DFT results

We ran r2SCAN with spin-orbit coupling on orthorhombic Ba₂ZnSb₂ (barium zinc antimonide) in Ibam, no. 72 (temperature: 300, doping: 20) and found that its transport effective mass of electrons for n = 10²⁰ cm⁻³ at room temperature is 0.92 m₀, its doping-optimized n-type power factor at room temperature for a 10 fs scattering time is 7.5 μW/(cm K²), its best-axis power factor S²σ at optimal electron doping at room temperature for a relaxation time of 10 fs is 11.4 μW/(cm K²), its transport effective mass of holes for p = 10²⁰ cm⁻³ at room temperature is 0.57 m₀, its p-type PF_max (300 K, τ = 10 fs) is 6.0 μW/(cm K²) and its maximum p-type power factor along the best axis at room temperature (τ = 10 fs) is 7.7 μW/(cm K²).

We ran r2SCAN with spin-orbit coupling on chalcopyrite CuGaTe₂ (temperature: 300, doping: 20) and found that its transport effective mass of electrons for n = 10²⁰ cm⁻³ at room temperature is 0.27 m₀, its doping-optimized n-type power factor at room temperature for a 10 fs scattering time is 6.8 μW/(cm K²), its best-axis power factor S²σ at optimal electron doping at room temperature for a relaxation time of 10 fs is 7.6 μW/(cm K²), its transport effective mass of holes for p = 10²⁰ cm⁻³ at room temperature is 0.48 m₀, its p-type PF_max (300 K, τ = 10 fs) is 5.0 μW/(cm K²) and its maximum p-type power factor along the best axis at room temperature (τ = 10 fs) is 5.0 μW/(cm K²).

When CuPt-ordered Ga₀.₅Al₀.₅As (temperature: 300, doping: 20) is calculated with r2SCAN with spin-orbit coupling, the transport effective mass of electrons for n = 10²⁰ cm⁻³ at room temperature is 0.22 m₀, the doping-optimized n-type power factor at room temperature for a 10 fs scattering time is 1.2 μW/(cm K²), the best-axis power factor S²σ at optimal electron doping at room temperature for a relaxation time of 10 fs is 1.5 μW/(cm K²), the transport effective mass of holes for p = 10²⁰ cm⁻³ at room temperature is 0.53 m₀, the p-type PF_max (300 K, τ = 10 fs) is 7.5 μW/(cm K²) and the maximum p-type power factor along the best axis at room temperature (τ = 10 fs) is 7.6 μW/(cm K²).

We ran r2SCAN with spin-orbit coupling on sulvanite-type Cu₃VTe₄ (temperature: 300, doping: 20) and found that its transport effective mass of electrons for n = 10²⁰ cm⁻³ at room temperature is 2.53 m₀, its doping-optimized n-type power factor at room temperature for a 10 fs scattering time is 26.5 μW/(cm K²), its best-axis power factor S²σ at optimal electron doping at room temperature for a relaxation time of 10 fs is 26.5 μW/(cm K²), its transport effective mass of holes for p = 10²⁰ cm⁻³ at room temperature is 0.57 m₀, its p-type PF_max (300 K, τ = 10 fs) is 6.5 μW/(cm K²) and its maximum p-type power factor along the best axis at room temperature (τ = 10 fs) is 6.5 μW/(cm K²).